Computed values

When Bi3Te2S (space group P-3m1) is calculated with Meep, on r²SCAN+rVV10, the wire-grid polarisation extinction ratio for 193 nm light is 9.3 dB and the pass-axis transmittance of the wire grid at 193 nm is 22 %.
When Ca2PdGa7 (space group P-4m2) is calculated with Meep, on r²SCAN, the wire-grid polarisation extinction ratio for 193 nm light is 10.5 dB and the pass-axis transmittance of the wire grid at 193 nm is 28 %.
We ran Meep, on r²SCAN+U with the gap of HSE06 on the magnesium vanadium oxide MgV4O9 (space group No. 85) and found that its wire-grid polarisation extinction ratio for 193 nm light is 9.9 dB and its pass-axis transmittance of the wire grid at 193 nm is 33 %.
We ran Meep, on r²SCAN with the gap of HSE06 on the strontium vanadium oxide SrV2O5 (space group No. 59) and found that its wire-grid polarisation extinction ratio for 193 nm light is 4.5 dB and its pass-axis transmittance of the wire grid at 193 nm is 70 %.
When the lanthanum iridium arsenide LaIrAs (space group No. 109) (gap: HSE06, wavelength: 193, period: 100, width: 30, height: 150) is calculated with Meep, on r²SCAN, the wire-grid polarisation extinction ratio for 193 nm light is 24.8 dB and the pass-axis transmittance of the wire grid at 193 nm is 29 %.
We ran Meep, on r²SCAN on SrMg4Ga2 intermetallic (space group No. 65) and found that its wire-grid polarisation extinction ratio for 193 nm light is 0.7 dB and its pass-axis transmittance of the wire grid at 193 nm is 19 %.
We ran Meep, on r²SCAN with the gap of HSE06 on chalcopyrite BeSiAs2 and found that its wire-grid polarisation extinction ratio for 193 nm light is 23.1 dB and its pass-axis transmittance of the wire grid at 193 nm is 38 %.
We ran Meep, on r²SCAN on HfTi2N4 (space group Cmcm) and found that its wire-grid polarisation extinction ratio for 193 nm light is 30.4 dB and its pass-axis transmittance of the wire grid at 193 nm is 26 %.